Crystal  Space group  Theory  Volume [Å³ per atom]
tetragonal Ge1 Hf2  I4/mcm  r2SCAN  19